First-principles data

Sr4Al6MoO16 [I-4m2]
functional: r2SCAN shifted to the HSE06 gap
n(0): 1.64
high-frequency dielectric constant: 2.69
refractive index at 589 nm: 1.66
Δn (long-wavelength limit): 0.005
refractive-index anisotropy at 589 nm: 0.005
V-number: 47

BaHfIr [P4/nmm]
functional: r2SCAN meta-GGA
worst-axis ρ$_{0λ}$: 92.9 ×10⁻¹⁶ Ω m²

LiGaSeS [No. 9]
functional: r2SCAN meta-GGA
VB1–VB2 splitting: 0.16 eV

K$_5$AuAs$_2$ [No. 194]
functional: HSE06 hybrid DFT
calculated band gap E$_g$: 1.1 eV

BaAgZnSb2 [I-4m2]
functional: r2SCAN+rVV10
L* (CIELAB colour): 71
CIELAB a*: 0.00
CIELAB b*: -4
metric chroma C*$_{ab}$: 4

BaCu(SeO$_3$)$_2$ [No. 15]
functional: r2SCAN meta-GGA
oxygen 2p occupation number per atom: 5.0
occupied O 2p band center relative to the valence band maximum: -3.08 eV

CaY4Si3O13 [P63]
functional: r2SCAN meta-GGA
electron effective mass: 2.60 m0

ordered Na$_{0.8}$Li$_{0.2}$NiO$_2$ [No. 12]
functional: HSE06 hybrid DFT
calculated band gap E$_g$: 2.1 eV

Rh$_5$Zn$_2$SnB$_2$ [No. 127]
functional: r2SCAN meta-GGA
average interband ε₂ between 800 and 2500 nm: 36

La6Bi3Sb2Te [C2/m]
functional: r2SCAN+rVV10
occupied Bi 6p band center relative to the Fermi level: -2.09 eV
antimony 5s occupation number per atom: 1.5
occupied Sb 5s band center relative to the Fermi level: -9.04 eV
antimony 5p occupation number per atom: 3.8
occupied Sb 5p band center relative to the Fermi level: -2.24 eV
tellurium 5s occupation number per atom: 1.6

Ca$_2$Rh$_5$ZnAs$_2$ [No. 127]
functional: r2SCAN meta-GGA
magnitude of C$_Q$(As): 11.7 MHz
highest zero-field quadrupole resonance frequency of the As nuclei: 5.98 MHz

RbOH·3H$_2$O [No. 14]
functional: r2SCAN+rVV10
mean Bader basin volume V$_{Bader}$ of Rb: 27.4 Å^3
mean Bader basin volume V$_{Bader}$ of O: 18.8 Å^3
mean Bader basin volume V$_{Bader}$ of H: 1.7 Å^3

CuGa$_4$Al [No. 140]
functional: r2SCAN meta-GGA
Re(ε) at 633 nm: -36
imaginary dielectric function ε$_2$(633 nm): 43

Y$_8$Rh$_3$Pt$_2$ [No. 65]
functional: r2SCAN meta-GGA
Re(ε) at 633 nm: -4.0
imaginary dielectric function ε$_2$(633 nm): 14

ScIn$_3$S$_6$ [No. 11]
functional: r2SCAN meta-GGA
E$_f$: -1.0 eV per atom

CaLaMnNbO$_6$ [No. 7]
functional: r2SCAN+U
V$_{zz}$ at the Nb nucleus: -1.60 ×10²¹ V/m²
Nb-site field-gradient asymmetry parameter: 0.97
magnitude of C$_Q$(Nb): 12.4 MHz
highest zero-field quadrupole resonance frequency of the Nb nuclei: 1.89 MHz